DFT results

DFT-r2SCAN gives the (11-20) surface of rhombohedral CrCsSe₂ (R-3m) (5.8 Å thin film) a workfunction of 3.29 eV.

DFT-PBEsol predicts that the (1 0 0) surface of tetragonal LaPt₃Sb (I4mm) (10.4 Å thin film) has a workfunction of 3.78 eV.

DFT-HSE06 gives a film, in (001) orientation, of HfMo₂Nb₆ (film thickness ~9 Å, plane indexed on the ordered lattice, Ti replacing the outermost Nb atoms) a workfunction of 3.31 eV.

rMS-RPBEl predicts that the (10-10) surface of Li2BaMg2Si2 (R-3m) (3.9 Å film) has a workfunction of 2.32 eV.